DFT results

Within DD-r²SCAN, a molybdenum-for-hafnium substitution (Mo_{Hf}) in monoclinic hafnium(IV) oxide (P2₁/c) (total spin moment of 1 μB in the +1 charge state and 2 μB in the 0 charge state) (remark: such barriers missed their lab check, and real ones can be far lower) is found to have a classical capture barrier from the configuration-coordinate curves (electron capture at charge +1) of 1.54 eV and a Marcus capture barrier (electron capture at charge +1) of 1.69 eV.